Si: the Si(001) surface with 1 Al, 2 O and 1 H added, structure f398f0
functional: PBEsol
energy change from the start: -1.45 eV